| Formula | Case | Method | Remark | Result |
|---|---|---|---|---|
| O vacancy near the interface of m-HfO2(001) on a-SiO2 | 2.6 Å into the monoclinic HfO2 from interface 2, total charge +1, reaction: H in the O vacancy → the vacancy + H on a nearby anion | DFT-r2SCAN | one path at one site in one model; not checked against measurements | forward activation energy 3.47 eV; ETS − EFS 0.35 eV; reaction energy ΔEr (EFS − EIS) 3.12 eV |
| SiO2 on Si0.75Ge0.25(110) pseudomorphic to Si | Si dangling bond (backed by three Si, a centre of the Pb family) near the interface, 0.7 Å into the Si0.75Ge0.25 from interface 2, total charge 0, reaction: Si-H + H2O → Si-OH + H2 | DFT-r2SCAN | one path at one site in one model; the bonds that change differ from those named; the reactants have a lower arrangement; not checked against measurements | forward activation energy 1.23 eV |
| dangling bond of Ge3≡Ge• type near the Ge(001)/SiO2 interface | 1.1 Å into the Ge from interface 2, total charge +1, reaction: Ge-H + H in a bond of the channel → bare Ge + H2 | DFT-r2SCAN | one path at one site in one model; not checked against measurements | forward activation energy 0.93 eV |
| dangling bond of Si3≡Si• type near the Si(001)/HfSiO4 interface | 0.6 Å into the Si from interface 1, the upper (001) face of Si against HfSiO4, total charge 0, reaction: Si-H + H2O → Si-OH + H2 | HISS | one path at one site in one model; not checked against measurements | forward activation energy 2.33 eV; ETS − EFS 1.65 eV; reaction energy ΔEr (EFS − EIS) 0.68 eV |